DFT results

formula  space group  functional  real part of the dielectric constant at a wavelength of 633 nm  Im(ε) at 633 nm
Ta2NiIr  P4/mmm  r2SCAN  1.3  32
PdNi6Ca3B2  R-3m, rhombohedral  r2SCAN  -3.9  15
Mn4VTa3  P4/mmm, tetragonal  r2SCAN  9.8  27
Ta2S3  P21/m  r2SCAN  8.1  6.8
IrTh2As2  P6_3/mmc, hexagonal  r2SCAN  5.4  16
NiIrZn  I4mm  r2SCAN  -8.4  34
LaMg2Pd4Al  R-3m  r2SCAN  -10  10
Zn3Rh4Ti2  P-3m1, trigonal  r2SCAN  7.2  24
Al4AgSr2Si3  P-4m2, tetragonal  r2SCAN  1.0  20
YNiGa3Al  Cmcm  r2SCAN  -1.5  27
Ag5La4Ba  P4/mmm, tetragonal  r2SCAN  -1.3  11
PtTiMg  P-3m1, trigonal  r2SCAN  -3.2  24
Sr2LaYS4  P2/m  r2SCAN+rVV10  0.10  1.3
RhNiSi  P4/nmm, tetragonal  r2SCAN  6.2  17
ScCu2Zn  P63/mmc  r2SCAN  -1.0  11
MoN  Pm-3m  r2SCAN  -1.0  28
Sn3Au4  I-43d, cubic  r2SCAN  -30  25
AuBa  Cmcm, orthorhombic  r2SCAN  -4.2  6.2
PuCoBC  P4/nmm  r2SCAN  1.5  21
ZrScN2  P4/mmm, tetragonal  r2SCAN  -4.8  0.92
Tl3Tb5  I4/mcm, tetragonal  r2SCAN  -2.6  11
GaAu2Ca2  Immm, orthorhombic  r2SCAN  -15  8.1
Sr3Rh7P2  R-3m  r2SCAN  -6.9  15
InPt6Ta  P4/mmm, tetragonal  r2SCAN  14  36
Pd5Y4Sr  P4/mmm, tetragonal  r2SCAN  -6.8  9.8
AlAu2Ca8  C2/m, monoclinic  r2SCAN  -8.5  10
MoTiZr  Imma, orthorhombic  r2SCAN  4.4  32
Sn3Pd2IrLa3  P-62m, hexagonal  r2SCAN  6.1  21
InAgPdY  F-43m, cubic  r2SCAN  -8.2  8.1
AgCuPd2  R-3m, rhombohedral  r2SCAN  -8.4  17
LaY2Cu3  P4/mmm  r2SCAN  -3.3  8.7
MnMo3Ta4  P4/mmm, tetragonal  r2SCAN  0.13  20